Ga vacancy-3H complex in the near-interface region of Al2SiO5 on GaN(0001), depth 3.5 Å in the GaN, Ga-polar (0001) face against Al2SiO5, interface 1 by HSE (remark: one site in one model; the defect moves or rebonds away from this site; includes a wider rearrangement of the stack; not checked against measurements) => binding energy vs. 3 free H atoms (bound if > 0), Fermi energy at the centre of the GaN gap 12.92 eV